## isolated neutral Rb–Y atom pair, lowest-energy electronic solution found, head-on encounter, energy as E_CM
scalar-relativistic Hartree-Fock results
remark: not checked against measurements
r_min at 1000 eV: 0.637 Å
r_min at 3000 eV: 0.4556 Å

## isolated neutral Ar–Cu atom pair, lowest-energy electronic solution found, head-on encounter, energy as E_CM
scalar-relativistic LDA results
remark: not checked against measurements
r_min at 1 eV: 1.822 Å
r_min at 3 eV: 1.639 Å
r_min at 10 eV: 1.411 Å
r_min at 30 eV: 1.182 Å
r_min at 100 eV: 0.913 Å
r_min at 300 eV: 0.698 Å

## an isolated pair of neutral Tc and Sb atoms, lowest electronic state found, head-on collision, by centre-of-mass energy
scalar-relativistic ωB97M-V results
remark: not checked against measurements
r_min at 1000 eV: 0.706 Å
r_min at 3000 eV: 0.507 Å

## isolated neutral Mg–Rb atom pair, lowest-energy electronic solution found, head-on encounter, energy as E_CM
scalar-relativistic ωB97M-V results
remark: not checked against measurements
r_min at 1 eV: 2.745 Å
r_min at 3 eV: 2.253 Å
r_min at 10 eV: 1.711 Å
r_min at 30 eV: 1.347 Å
r_min at 100 eV: 0.985 Å
r_min at 300 eV: 0.714 Å

## an isolated pair of neutral O and Cu atoms, lowest electronic state found, head-on collision, by centre-of-mass energy
scalar-relativistic r²SCAN results
remark: not checked against measurements
r_min at 1 eV: 1.297 Å
r_min at 3 eV: 1.245 Å
r_min at 10 eV: 1.131 Å
r_min at 30 eV: 0.969 Å
r_min at 100 eV: 0.750 Å
r_min at 300 eV: 0.559 Å

## isolated neutral V–Sr atom pair, lowest-energy electronic solution found, head-on encounter, energy as E_CM
scalar-relativistic MP2 results
remark: not checked against measurements
r_min at 100 eV: 1.046 Å
r_min at 300 eV: 0.809 Å
r_min at 1000 eV: 0.570 Å
r_min at 3000 eV: 0.3924 Å

## isolated neutral Ta–Os atom pair, lowest-energy electronic solution found, head-on encounter, energy as E_CM
scalar-relativistic r²SCAN results
remark: not checked against measurements; lacks spin-orbit coupling, which matters here
r_min at 1 eV: 1.661 Å
r_min at 3 eV: 1.625 Å
r_min at 10 eV: 1.534 Å
r_min at 30 eV: 1.393 Å
r_min at 100 eV: 1.187 Å

## isolated neutral O–Hg atom pair, lowest-energy electronic solution found, head-on encounter, energy as E_CM
scalar-relativistic r²SCAN results
remark: not checked against measurements
r_min at 1000 eV: 0.4982 Å
r_min at 3000 eV: 0.336 Å

## isolated neutral Ne–Mg atom pair, lowest-energy electronic solution found, head-on encounter, energy as E_CM
scalar-relativistic r²SCAN results
remark: not checked against measurements
r_min at 1000 eV: 0.3265 Å
r_min at 3000 eV: 0.1945 Å

## isolated neutral Cd–Ta atom pair, lowest-energy electronic solution found, head-on encounter, energy as E_CM
scalar-relativistic CCSD(T) results
remark: not checked against measurements; lacks spin-orbit coupling, which matters here
r_min at 1 eV: 2.351 Å
r_min at 3 eV: 2.118 Å
r_min at 10 eV: 1.806 Å
r_min at 30 eV: 1.514 Å
r_min at 100 eV: 1.215 Å

## isolated neutral N–Mn atom pair, lowest-energy electronic solution found, head-on encounter, energy as E_CM
scalar-relativistic MP2 results
remark: not checked against measurements; far from CCSD(T), as second order isn't enough
r_min at 1 eV: 1.218 Å
r_min at 3 eV: 1.168 Å
r_min at 10 eV: 1.056 Å

## isolated neutral H–Ar atom pair, lowest-energy electronic solution found, head-on encounter, energy as E_CM
scalar-relativistic CCSD(T) results
remark: not checked against measurements
r_min at 1 eV: 1.685 Å
r_min at 3 eV: 1.283 Å
r_min at 10 eV: 0.890 Å
r_min at 30 eV: 0.653 Å
r_min at 100 eV: 0.4354 Å
r_min at 300 eV: 0.2562 Å

## isolated neutral Ga–Pd atom pair, lowest-energy electronic solution found, head-on encounter, energy as E_CM
scalar-relativistic LDA results
remark: not checked against measurements
r_min at 1 eV: 1.707 Å
r_min at 3 eV: 1.646 Å
r_min at 10 eV: 1.510 Å
r_min at 30 eV: 1.327 Å
r_min at 100 eV: 1.090 Å
r_min at 300 eV: 0.854 Å

## isolated neutral Mg–La atom pair, lowest-energy electronic solution found, head-on encounter, energy as E_CM
scalar-relativistic CCSD(T) results
remark: not checked against measurements
r_min at 3000 eV: 0.3627 Å

## an isolated pair of neutral Ag and In atoms, lowest electronic state found, head-on collision, by centre-of-mass energy
scalar-relativistic r²SCAN results
remark: not checked against measurements
r_min at 1 eV: 2.023 Å
r_min at 3 eV: 1.916 Å
r_min at 10 eV: 1.724 Å
r_min at 30 eV: 1.498 Å
r_min at 100 eV: 1.226 Å
r_min at 300 eV: 0.967 Å

## an isolated pair of neutral In and Sn atoms, lowest electronic state found, head-on collision, by centre-of-mass energy
scalar-relativistic r²SCAN results
remark: not checked against measurements
r_min at 1000 eV: 0.724 Å
r_min at 3000 eV: 0.524 Å

## isolated neutral P–Bi atom pair, lowest-energy electronic solution found, head-on encounter, energy as E_CM
scalar-relativistic CCSD(T) results
remark: not checked against measurements
r_min at 300 eV: 0.853 Å
r_min at 1000 eV: 0.609 Å

## isolated neutral As–Se atom pair, lowest-energy electronic solution found, head-on encounter, energy as E_CM
scalar-relativistic ωB97M-V results
remark: not checked against measurements
r_min at 1000 eV: 0.603 Å
r_min at 3000 eV: 0.419 Å

## isolated neutral Br–I atom pair, lowest-energy electronic solution found, head-on encounter, energy as E_CM
scalar-relativistic r²SCAN results
remark: not checked against measurements
r_min at 1000 eV: 0.685 Å
r_min at 3000 eV: 0.4806 Å

## isolated neutral O–Pd atom pair, lowest-energy electronic solution found, head-on encounter, energy as E_CM
scalar-relativistic ωB97M-V results
remark: not checked against measurements
r_min at 1 eV: 1.451 Å
r_min at 3 eV: 1.383 Å
r_min at 10 eV: 1.245 Å
r_min at 30 eV: 1.068 Å
r_min at 100 eV: 0.843 Å
r_min at 300 eV: 0.647 Å

## isolated neutral Y–Nb atom pair, lowest-energy electronic solution found, head-on encounter, energy as E_CM
scalar-relativistic MP2 results
remark: not checked against measurements; far from CCSD(T), as second order isn't enough
r_min at 10 eV: 1.583 Å

## isolated neutral Cr–Hg atom pair, lowest-energy electronic solution found, head-on encounter, energy as E_CM
scalar-relativistic ωB97M-V results
remark: not checked against measurements
r_min at 1 eV: 2.231 Å
r_min at 3 eV: 2.011 Å
r_min at 10 eV: 1.726 Å
r_min at 30 eV: 1.441 Å
r_min at 100 eV: 1.128 Å
r_min at 300 eV: 0.879 Å

## isolated neutral Tl–Bi atom pair, lowest-energy electronic solution found, head-on encounter, energy as E_CM
scalar-relativistic ωB97M-V results
remark: not checked against measurements
r_min at 300 eV: 1.087 Å
r_min at 1000 eV: 0.825 Å
r_min at 3000 eV: 0.614 Å

## isolated neutral Ar–Sc atom pair, lowest-energy electronic solution found, head-on encounter, energy as E_CM
scalar-relativistic LDA results
remark: not checked against measurements
r_min at 1000 eV: 0.4697 Å
r_min at 3000 eV: 0.3062 Å

## isolated neutral Cl–Ir atom pair, lowest-energy electronic solution found, head-on encounter, energy as E_CM
scalar-relativistic MP2 results
remark: not checked against measurements
r_min at 300 eV: 0.833 Å
r_min at 1000 eV: 0.599 Å
r_min at 3000 eV: 0.423 Å

## an isolated pair of neutral Fe and Os atoms, lowest electronic state found, head-on collision, by centre-of-mass energy
scalar-relativistic ωB97M-V results
remark: not checked against measurements
r_min at 300 eV: 0.849 Å
r_min at 1000 eV: 0.643 Å
r_min at 3000 eV: 0.467 Å

## an isolated pair of neutral Rb and Rh atoms, lowest electronic state found, head-on collision, by centre-of-mass energy
scalar-relativistic MP2 results
remark: not checked against measurements; far from CCSD(T), as second order isn't enough
r_min at 1 eV: 1.800 Å
r_min at 3 eV: 1.721 Å
r_min at 10 eV: 1.570 Å

## isolated neutral La–Lu atom pair, lowest-energy electronic solution found, head-on encounter, energy as E_CM
scalar-relativistic ωB97M-V results
remark: not checked against measurements
r_min at 1 eV: 2.153 Å
r_min at 3 eV: 2.026 Å
r_min at 10 eV: 1.809 Å
r_min at 30 eV: 1.546 Å
r_min at 100 eV: 1.252 Å
r_min at 300 eV: 0.996 Å

## isolated neutral H–Lu atom pair, lowest-energy electronic solution found, head-on encounter, energy as E_CM
scalar-relativistic PBE0 results
remark: not checked against measurements
r_min at 1 eV: 1.254 Å
r_min at 3 eV: 1.164 Å
r_min at 10 eV: 0.979 Å
r_min at 30 eV: 0.761 Å
r_min at 100 eV: 0.537 Å
r_min at 300 eV: 0.3633 Å

## isolated neutral Ag–Te atom pair, lowest-energy electronic solution found, head-on encounter, energy as E_CM
scalar-relativistic MP2 results
remark: not checked against measurements
r_min at 1 eV: 1.975 Å
r_min at 3 eV: 1.882 Å
r_min at 10 eV: 1.703 Å
r_min at 30 eV: 1.487 Å
r_min at 100 eV: 1.226 Å
r_min at 300 eV: 0.983 Å

## isolated neutral Fe–Pt atom pair, lowest-energy electronic solution found, head-on encounter, energy as E_CM
scalar-relativistic MP2 results
remark: not checked against measurements; lacks spin-orbit coupling, which matters here
r_min at 100 eV: 1.073 Å

## isolated neutral Ti–Mn atom pair, lowest-energy electronic solution found, head-on encounter, energy as E_CM
scalar-relativistic r²SCAN results
remark: not checked against measurements; r2SCAN's free Ti atom has a configuration that isn't the lowest in CCSD(T)
r_min at 1 eV: 1.445 Å
r_min at 3 eV: 1.363 Å
r_min at 10 eV: 1.238 Å
r_min at 30 eV: 1.082 Å
r_min at 100 eV: 0.875 Å